Sc3MgFe (Pmma) by r²SCAN -> lowest spin-wave speed c$_{min}$ 29 km/s
tetragonal Ti$_2$IrAu (No. 123) by r²SCAN -> lowest spin-wave speed c$_{min}$ 18 km/s
monoclinic Sr$_3$ZnRu$_2$O$_9$ (No. 14) by r²SCAN -> lowest spin-wave speed c$_{min}$ 17 km/s
trigonal Ti$_2$W (No. 164) by r²SCAN (remark: The state that began with all its spins parallel has lost its moments, and lies 10.0 meV per spin above this order in r2SCAN, which is far less than parallel spins do in the model. So its spins don't follow the model, and none of these values can be relied on) -> lowest spin-wave speed c$_{min}$ 45 km/s
tetragonal Co$_2$IrO$_6$ (No. 136) by r²SCAN -> lowest spin-wave speed c$_{min}$ 9.9 km/s
La2MnSnSe5 (Cmc21) by r²SCAN -> lowest spin-wave speed c$_{min}$ 0.23 km/s
BaFe2AsP (I4mm) by r²SCAN -> lowest spin-wave speed c$_{min}$ 27 km/s
orthorhombic VO (No. 59) by r²SCAN -> lowest spin-wave speed c$_{min}$ 23 km/s
monoclinic Ca$_2$MnN$_3$ (No. 15) by r²SCAN -> lowest spin-wave speed c$_{min}$ 3.3 km/s